First-principles data

hydrolytic cleavage of the silicon–oxygen bond of the SiO2 model compound Si(OH)2F-OSiH3 facilitated by aqueous H3PO4, plus 3 explicit H2O, etchant conc. 1 M, proceeding associatively | DLPNO-CCSD(T)/CBS//B3LYP-D4 plus ωB97M-V/SMD solvation (remark: this method missed its lab check; a structure keeps a stray imaginary mode) | ΔG(separated reactants → adduct IM3) at 25 °C: 55.8 kJ/mol
Si–N bond cleavage by HF together with H3O⁺ in the silicon nitride cluster model Si(NH2)(OH)2-NH2 in aqueous solution, extra explicit H2O: 3, etchant: 1 mol/L, preassociated, mechanism: associative | ωB97M-V/C-PCM//B3LYP-D4 (remark: this method missed its lab check) | ΔG(separated reactants → adduct IM3) at 25 °C: -115.1 kJ/mol | Gibbs free energy of the fourth transition state (Si-O bond cleavage) relative to the separated reactants at 25 °C: -104.6 kJ/mol | Gibbs free energy of the fourth intermediate (adduct) relative to the separated reactants at 25 °C: -123.3 kJ/mol | Gibbs energy of the fifth transition state relative to the separated reactants (Si-N breaks and H transfer, 25 °C): -76.2 kJ/mol | product-complex free energy at 25 °C, referenced to the free reactants: -167.8 kJ/mol
H3O⁺-promoted hydrolysis of the Si–N bond of the Si3N4 model cluster Si(NH2)2(OH)-NHSiH3 in water, plus 3 explicit H2O, etchant conc. 1 M, proceeding associatively | DLPNO-CCSD(T)/CBS//B3LYP-D4 plus ωB97M-V/SMD solvation (remark: this method missed its lab check) | ΔG(separated reactants → adduct IM3) at 25 °C: -22.2 kJ/mol | Gibbs free energy change at 25 °C from the separated reactants to transition state 4 (in which 2 H transfers occur): 3.1 kJ/mol | Gibbs free energy of the fourth intermediate (adduct) relative to the separated reactants at 25 °C: -71.4 kJ/mol | G_rel of the 5th TS (Si-N bond scission, T = 25 °C, referenced to separated reactants): -48.7 kJ/mol | product-complex free energy at 25 °C, referenced to the free reactants: -105.2 kJ/mol
Si–O bond cleavage in Si(OH)F2-OSiH3 (a cluster model of SiO2) by HF2⁻ in aqueous solution, plus 2 explicit H2O, etchant conc. 1 M, proceeding associatively | ωB97M-V/SMD//B3LYP-D4 (remark: this method missed its lab check) | ΔG(separated reactants → adduct IM3) at 25 °C: -5.4 kJ/mol | Gibbs free energy of the fourth transition state (Si-O bond cleavage) relative to the separated reactants at 25 °C: -0.9 kJ/mol | product-complex free energy at 25 °C, referenced to the free reactants: -18.6 kJ/mol
aqueous cleavage of the Si-O bond of Si(OH)F2-OSiH3 (a cluster model of SiO2) by water (helped by acetic acid), plus 3 explicit H2O, etchant conc. 1 M, proceeding associatively | ωB97M-V/C-PCM//B3LYP-D4 (remark: this method missed its lab check) | ΔG(separated reactants → adduct IM3) at 25 °C: 42.4 kJ/mol | product-complex free energy at 25 °C, referenced to the free reactants: 27.8 kJ/mol
aqueous reaction of H3PO4 with SiF3–NHSiH3 (a molecular model of silicon nitride) to cleave the Si–N linkage, plus 3 explicit H2O, etchant conc. 1 M, proceeding associatively | PBE0-D3(BJ)/SMD//B3LYP-D4 (remark: this method missed its lab check) | ΔG(separated reactants → adduct IM3) at 25 °C: -30.2 kJ/mol | Gibbs energy of the fourth transition state relative to the separated reactants (Si-N breaks and 3 H transfers, 25 °C): 11.8 kJ/mol | product-complex free energy at 25 °C, referenced to the free reactants: -43.9 kJ/mol
aqueous cleavage of the Sn-O bond of Sn(OH)3-OGa(OH)2(H2O) (a cluster model of an oxide of In, Ga, Zn or Sn, such as IGZO or ITO) by H2O2 (keeping its O-O bond), pathway with the entering group first bound to the metal, at 1 M etchant with 3 more explicit waters | LC-ωPBE-D3(BJ)/SMD//B3LYP-D4 (remark: this method missed its lab check; includes the metal's uptake of water; the metal may hold too few waters; forms with a further bridge, which can be much lower, were left out) | Gibbs free energy of the third intermediate (bond intact, new non-water ligand on the metal) relative to the separated reactants at 25 °C: -11.3 kJ/mol | Gibbs free energy of the fourth transition state (Sn-O bond cleavage) relative to the separated reactants at 25 °C: -11.5 kJ/mol | product-complex free energy at 25 °C, referenced to the free reactants: -17.3 kJ/mol